PtNi7Ge8 in Cm, #8, substitutional silver on the nickel site (Ag_{Ni}) (site 4 of 5), 1/14 substitution
functional: HSE06
average DOS within approximately ±0.4 eV of the Fermi level: 0.238 states/eV per atom